DFT results

gaseous GeEtCl, name: chloro(ethyl)germanium
functional: binary-encounter-Bethe (BEB) theory on Hartree-Fock orbitals with an ωB97M-V threshold
remark: not checked against measurements
total electron-impact ionization cross section at 70 eV: 12.3 Å²
total electron-impact ionization cross section at 100 eV: 11.7 Å²
total electron-impact ionization cross section at 200 eV: 8.93 Å²
total electron-impact ionization cross section at 500 eV: 5.07 Å²
total electron-impact ionization cross section at 1000 eV: 3.03 Å²

gaseous GaMe2(SiCl3), name: dimethyl(trichlorosilyl)gallium
functional: binary-encounter-Bethe (BEB) theory on Hartree-Fock orbitals with an ωB97M-V threshold
remark: not checked against measurements
total electron-impact ionization cross section at 70 eV: 20.4 Å²
total electron-impact ionization cross section at 100 eV: 19.7 Å²
total electron-impact ionization cross section at 200 eV: 15.5 Å²
total electron-impact ionization cross section at 500 eV: 9.08 Å²
total electron-impact ionization cross section at 1000 eV: 5.55 Å²